First-principles data

At the r2SCAN level, PtIr2La6 (P-31m, No. 162) shows a bulk modulus of 54 GPa.
According to r2SCAN, PdSrGe2 (R-3m, No. 166) has a resistivity times mean free path along worst axis of 33.7 ×10⁻¹⁶ Ω m².
According to r2SCAN, RuMnYC2 (I-4m2, No. 119) has a magnetic moment of 0.48 μB per atom.
At the HSE06 level, MnTb7I12 (R-3, No. 148) (remark: 4f levels left out) shows a theoretical least direct gap of 0.72 eV.